At the r²SCAN+rVV10 level, PtS$_{2}$Cl$_{6}$ (No. 2) (at 2 GPa) shows a m$_{e}$* of 0.71 mₑ.